Crystal & Case & Functional & Calculated width of the largest electronic gap close to E$_{F}$ [eV] & Calculated E$_{LUMO}$ − E$_{HOMO}$ [eV] \\
\hline
B1 BaTe & antimony dopant on a tellurium site, 1 out of 16 & revPBE & 1.847 & 0.000 \\